formula; case; method; remark; result
bismuth solute at the Σ5 (210)[001] coincidence-site-lattice symmetric tilt boundary in bcc molybdenum; areal solute density 1/0.89 nm⁻²; DFT-r2SCAN; only its sign was checked against measurements; "Rice-Wang change in the work of separation per solute atom (negative if embrittling) (solute at its most stable site on either fracture surface) -3.45 eV; change in the work of separation per area (solute at its most stable site on either fracture surface) -0.62 J/m²"
Ge atom at the [1-210]-axis symmetric tilt grain boundary on the (10-12) plane of hcp Ru; areal solute density 1/0.69 nm⁻²; DFT-r2SCAN; only its sign was checked against measurements; "Rice-Wang change in the work of separation per solute atom (negative if embrittling) (solute left where the cleavage finds it) -0.56 eV; change in the work of separation per area (solute left where the cleavage finds it) -0.13 J/m²"